La2PdPt4Ga3 (P-4m2, #115) was studied in r²SCAN, where its quadrupole coupling size (Pd) equals 24.8 MHz and its highest NQR line (Pd) equals 7.44 MHz.
Within r²SCAN, ZrTiSnO6 (P42nm, #102) is found to have a quadrupole coupling size (Ti) of 12.0 MHz, a highest NQR line (Ti) of 2.36 MHz, a field gradient Vzz (Sn) of -4.83 ×10²¹ V/m² and a field gradient's asymmetry (Sn) of 0.06.